We ran PBE0-D3(BJ) on r²SCAN+rVV10 geometries on the reaction Si-O + HCl → Si-Cl + H-O of one molecule with one Si-O bond in SiO2 glass (bond with the minimum transition-state energy among those sampled) (remark: barely checked against measurements; a learned potential made the glass; probably about 0.2 eV too low, to judge by coupled cluster on molecules; a higher saddle may lie on the way) and found that its activation barrier (from the molecule's lowest state beside the bond) is 1.01 eV.